Computed values

We ran r2SCAN+DMFT at 600 K with a fixed double counting, paramagnetic on cubic Nb6NiRh (space group Pm-3) and found that its DMFT spectral gap in the paramagnetic state is 0.0 eV, its DMFT mass renormalization is 1.16, its DMFT Sommerfeld coefficient per mole of formula units is 12.2 mJ/(mol K²), its maximum instantaneous local moment along a single axis (DMFT) is 1.72 μ_B and its largest long-time local moment (z component, paramagnetic DMFT) is 0.10 μ_B.
When Sc3Co2Si3 (space group Cmcm) is calculated with PBEsol+DMFT at 600 K with a fixed double counting, paramagnetic, the DMFT spectral gap in the paramagnetic state is 0.0 eV, the DMFT mass renormalization is 1.22, the DMFT Sommerfeld coefficient per mole of formula units is 16.1 mJ/(mol K²), the maximum instantaneous local moment along a single axis (DMFT) is 1.39 μ_B and the largest long-time local moment (z component, paramagnetic DMFT) is 0.19 μ_B.
We ran PBEsol+DMFT at 600 K with a fixed double counting, paramagnetic on Fe13Rh3 (space group P4/mmm) and found that its DMFT spectral gap in the paramagnetic state is 0.0 eV, its maximum instantaneous local moment along a single axis (DMFT) is 2.67 μ_B and its largest long-time local moment (z component, paramagnetic DMFT) is 2.37 μ_B.
We ran r2SCAN+DMFT at 600 K with a fixed double counting, paramagnetic on trigonal MnCo2Ga3 (space group P-3m1) (double counting: fixed, bands: r2scan, kelvin: 600) and found that its DMFT spectral gap in the paramagnetic state is 0.0 eV, its DMFT local moment m_loc on long timescales is 2.01 μ_B and its DMFT instantaneous local magnetic moment is 2.67 μ_B.
We ran PBEsol+DMFT at 600 K with J = 0.6 eV and a fixed double counting, paramagnetic on hexagonal Fe6Si2B (space group P-62m) (j: 0.6, double counting: fixed, bands: pbesol, kelvin: 600) and found that its DMFT spectral gap in the paramagnetic state is 0.0 eV, its DMFT mass renormalization is 2.38, its DMFT Sommerfeld coefficient per mole of formula units is 146.4 mJ/(mol K²), its largest long-time local moment (z component, paramagnetic DMFT) is 1.12 μ_B and its maximum instantaneous local moment along a single axis (DMFT) is 1.92 μ_B.
When orthorhombic NbRuSi (space group Ima2) is calculated with PBEsol+DMFT at 600 K with a fixed double counting, paramagnetic, the DMFT spectral gap in the paramagnetic state is 0.0 eV, the DMFT mass renormalization is 1.15, the DMFT Sommerfeld coefficient per mole of formula units is 5.2 mJ/(mol K²), the DMFT instantaneous local magnetic moment is 1.741 μ_B and the DMFT local moment m_loc on long timescales is 0.19 μ_B. In experiments on it, the band gap is 0 eV (TiFeSi type, oI36, a metal, no gap).
When tetragonal TiMnPt2 (space group P4/mmm) is calculated with PBEsol+DMFT at 600 K with a fixed double counting, paramagnetic, the DMFT spectral gap in the paramagnetic state is 0.0 eV, the maximum instantaneous local moment along a single axis (DMFT) is 3.41 μ_B and the largest long-time local moment (z component, paramagnetic DMFT) is 3.14 μ_B.
We ran r2SCAN+DMFT at 600 K with a fixed double counting, paramagnetic on monoclinic V8Al3 (space group C2/m) and found that its DMFT spectral gap in the paramagnetic state is 0.0 eV, its DMFT mass renormalization is 1.29, its DMFT Sommerfeld coefficient per mole of formula units is 33.1 mJ/(mol K²), its maximum instantaneous local moment along a single axis (DMFT) is 1.87 μ_B and its largest long-time local moment (z component, paramagnetic DMFT) is 0.28 μ_B.